Simulation summary

With DFT-HSE06, we obtain for Cs2Rb2KNa3S4 [Fmm2] (remark: doubtful: it includes the strain energy of another functional's geometry) an energy relative to the composition-weighted average of CsRbNa2S2 and CsRbK2S2 in their P4mm forms of 14.59 meV per atom.

Calculations on orthorhombic ordered Cs0.5Rb0.5K0.5Na0.5S [Pmm2] with MACE-MPA-0+D3(BJ) (machine-learned potential) yield an energy relative to the composition-weighted average of CsRbNa2S2 and CsRbK2S2 in their P4mm forms of 25.67 meV per atom.